r2SCAN meta-GGA gives GaMo3O6 (P-1) a maximum local magnetic moment of 0.10 Bohr magnetons, a magnetization of 0.01 T, a magnitude of the spin polarization at the Fermi level of 14 % and an energy by which FM order is favored over the best competing order of 388 meV per magnetic atom.
r²SCAN+U+rVV10 predicts that Nb2VO7 (C2) has an average volume per atom of 13.2 A^3/atom.
r2SCAN meta-GGA gives Ta2Ir5Si (P4/mbm) (ISPIN = 1) a formation energy of -0.65 eV atom⁻¹.
r2SCAN meta-GGA predicts that hexagonal MnSb has a bulk elastic modulus of 55 GPa.